Simulation summary

amorphous In-Ga-Zn-O (In:Ga:Zn = 10:1:1), O atom (bonded to 2 In and 2 Ga; 3.97 Å from the defect) at interstitial H (charge -1; as H on metal; nearest metals In at 1.9 Å, In at 2.2 Å, In at 2.6 Å, In at 3.2 Å and In at 3.3 Å)
functional: LAK on r²SCAN geometries
remark: such values missed their lab check; a learned potential made the glass; usually not the lowest form at this charge
electric quadrupole coupling constant C_Q of the O-17 nucleus: 1.67 MHz

amorphous In-Ga-Zn-O (In:Ga:Zn = 4:2:3), O atom (bonded to 2 Ga and 2 Zn at 1.84 to 2.37 Å), no defects, quench #2
functional: HSE06 on r²SCAN geometries
remark: such values missed their lab check; a learned potential made the glass
electric quadrupole coupling constant C_Q of the O-17 nucleus: -3.19 MHz

melt-quenched amorphous InGaZnO$_{4}$ (quench rate 3 K/ps), O atom (bonded to 1 In and 2 Ga; 3.52 Å from the defect) at an O vacancy holding one H (charge -1; as H on metal; the missing O was bonded to 2 In and 1 Zn; nearest metals Zn at 1.4 Å, Ga at 1.5 Å, In at 2.4 Å, Zn at 2.9 Å and Zn at 3.5 Å)
functional: LAK on r²SCAN geometries
remark: such values missed their lab check; a learned potential made the glass; metals trap two of the electrons, and in HSE06 such forms are almost never as stable as charge +1
electric quadrupole coupling constant C_Q of the O-17 nucleus: 5.48 MHz

amorphous In-Ga-Zn oxide (In:Ga:Zn = 1:1:4), O atom (bonded to 1 Ga and 2 Zn; to 1 In, 1 Ga and 2 Zn without the defect; 3.12 Å from the defect) at an O vacancy holding one H (charge +1; as H on metal; the missing O was bonded to 4 Zn; nearest metals Zn at 2.1 Å, Zn at 2.3 Å, Zn at 2.4 Å, Zn at 2.6 Å and Zn at 3.3 Å)
functional: HSE06 on r²SCAN geometries
remark: such values missed their lab check; a learned potential made the glass; includes a lasting rearrangement of the glass
electric quadrupole coupling constant C_Q of the O-17 nucleus: 4.38 MHz

amorphous In-Ga-Zn-O (In:Ga:Zn = 3:1:2), O atom (bonded to 1 In, 1 Ga and 1 Zn; 2.75 Å from the defect) at an O vacancy holding two H (charge 0; as two H on metals; the missing O was bonded to 2 In and 1 Ga; nearest metals Ga at 1.8 Å, In at 2.1 Å, In at 2.4 Å, Ga at 3.4 Å and Zn at 3.5 Å)
functional: DFT (r2SCAN)
remark: such values missed their lab check; a learned potential made the glass
electric quadrupole coupling constant C_Q of the O-17 nucleus: 4.84 MHz
EFG asymmetry parameter η: 0.10

amorphous In-Ga-Zn oxide (In:Ga:Zn = 4:1:1), O atom (bonded to 3 In and 1 Zn; 2.89 Å from the defect) at interstitial H (charge -1; as H on metal; nearest metals Zn at 1.7 Å, In at 2.3 Å, In at 2.4 Å, In at 2.5 Å and In at 3.0 Å)
functional: LAK on r²SCAN geometries
remark: such values missed their lab check; a learned potential made the glass; usually not the lowest form at this charge; includes a lasting rearrangement of the glass
electric quadrupole coupling constant C_Q of the O-17 nucleus: 2.33 MHz

In-Ga-O in the amorphous phase (In:Ga at. ratio 3:1), O atom (bonded to 3 In and 1 Ga at 1.92 to 2.42 Å) (the lower in coupling of 2 such), no defects, quench #3
functional: r²SCAN with semicore states
remark: such values missed their lab check; a learned potential made the glass
electric quadrupole coupling constant C_Q of the O-17 nucleus: -2.48 MHz

amorphous In-Ga-Zn oxide (In:Ga:Zn = 3:1:1), O atom (bonded to 3 In and 1 Zn; 3.08 Å from the defect) at an O vacancy holding two H (charge 0; as two H on metals; the missing O was bonded to 1 In and 3 Zn; nearest metals Zn at 1.9 Å, Zn at 2.1 Å, In at 2.1 Å, Zn at 2.8 Å and Zn at 3.3 Å)
functional: LAK on r²SCAN geometries
remark: such values missed their lab check; a learned potential made the glass
electric quadrupole coupling constant C_Q of the O-17 nucleus: -2.17 MHz

amorphous In-Zn oxide (In:Zn = 5:1), O atom (bonded to 3 In at 2.11 to 2.18 Å), defect-free, quenched sample 1
functional: DFT (r2SCAN)
remark: such values missed their lab check; a learned potential made the glass
electric quadrupole coupling constant C_Q of the O-17 nucleus: 4.24 MHz
EFG asymmetry parameter η: 0.74

amorphous In-Ga-Zn oxide (In:Ga:Zn = 1:4:1), O atom (bonded to 2 Ga and 1 Zn at 1.83 to 1.92 Å), defect-free, quenched sample 1
functional: r²SCAN with semicore states
remark: such values missed their lab check; a learned potential made the glass
electric quadrupole coupling constant C_Q of the O-17 nucleus: 4.86 MHz

In-Zn-O in the amorphous phase (In:Zn at. ratio 1:1), O atom (bonded to 4 In; 3.50 Å from the defect) at an O vacancy (charge +2; the missing O was bonded to 4 In; nearest metals In at 1.8 Å, In at 2.3 Å, In at 2.7 Å, In at 2.7 Å and In at 3.4 Å)
functional: DFT (r2SCAN)
remark: such values missed their lab check; a learned potential made the glass; the structure isn't a minimum in HSE06; includes a lasting rearrangement of the glass
electric quadrupole coupling constant C_Q of the O-17 nucleus: -2.36 MHz
EFG asymmetry parameter η: 0.42

amorphous In-Ga-Zn-O (In:Ga:Zn = 2:2:1), O atom (bonded to 2 In and 1 Ga at 1.81 to 2.09 Å), no defects, quench #6
functional: r²SCAN with semicore states
remark: such values missed their lab check; a learned potential made the glass
electric quadrupole coupling constant C_Q of the O-17 nucleus: 5.23 MHz

amorphous In-Ga-Zn-O (In:Ga:Zn = 5:1:6), O atom (bonded to 1 In and 3 Zn at 1.93 to 2.24 Å), no defects, quench #3
functional: r²SCAN with semicore states
remark: such values missed their lab check; a learned potential made the glass
electric quadrupole coupling constant C_Q of the O-17 nucleus: -2.02 MHz

amorphous In-Ga-Zn-O (In:Ga:Zn = 1:1:2), O atom (bonded to 1 In, 1 Ga and 1 Zn at 1.86 to 2.23 Å), no defects, quench #1
functional: LAK on r²SCAN geometries
remark: such values missed their lab check; a learned potential made the glass
electric quadrupole coupling constant C_Q of the O-17 nucleus: 4.62 MHz

amorphous In-Ga-Zn-O (In:Ga:Zn = 1:2:1), O atom (bonded to 3 Ga; 3.35 Å from the defect) at an O vacancy (charge 0; the missing O was bonded to 2 Ga and 1 Zn; nearest metals Ga at 1.5 Å, Ga at 1.6 Å, Zn at 2.1 Å, Zn at 3.4 Å and Ga at 3.5 Å)
functional: HSE06 on r²SCAN geometries
remark: such values missed their lab check; a learned potential made the glass
electric quadrupole coupling constant C_Q of the O-17 nucleus: 5.89 MHz

In-Zn-O in the amorphous phase (In:Zn at. ratio 2:1), O atom (bonded to 2 In and 1 Zn at 1.97 to 2.21 Å), no defects, quench #1
functional: DFT (r2SCAN)
remark: such values missed their lab check; a learned potential made the glass
electric quadrupole coupling constant C_Q of the O-17 nucleus: -1.99 MHz
EFG asymmetry parameter η: 0.74